Computed values

## Ti diffusion along the coincident-site Ir(111)/SiO$_{2}$(0001) heterointerface (O-terminated α-quartz SiO$_{2}$), matched at 13:4 surface cells, rotated by 13.9°, SiO2 strained by -0.4% and -0.4%
RPBE results
remark: the same calculation in r2SCAN missed its lab check; an idealized interface
energy of substitutional Ti relative to the lowest-energy Ti configuration there: 0.65 eV
relative stability of the Ti_Ir–V_Ir pair (energy above the most stable Ti state there): 0.61 eV
energy of interstitial or interstitialcy Ti above the most favourable Ti configuration there: 0.00 eV

## Ti diffusion along the coincidence interface of Ru(0001) with Ti-terminated TiN(111), matched at 16:13 surface cells, rotated by 13.9°, TiN strained by 0.3% and 0.3%
RPBE results
remark: the same calculation in r2SCAN missed its lab check; an idealized interface
energy of substitutional Ti relative to the lowest-energy Ti configuration there: 0.00 eV
relative stability of the Ti_Ru–V_Ru pair (energy above the most stable Ti state there): 1.54 eV

## grain-boundary diffusion of Ti along the Σ11 (332)[1-10] symmetric tilt boundary of fcc Al
DFT (PBEsol) results
remark: the same calculation in r2SCAN missed its lab check
energy of substitutional Ti relative to the lowest-energy Ti configuration there: 0.00 eV
relative stability of the Ti_Al–V_Al pair (energy above the most stable Ti state there): 0.44 eV
energy of interstitial or interstitialcy Ti above the most favourable Ti configuration there: 0.45 eV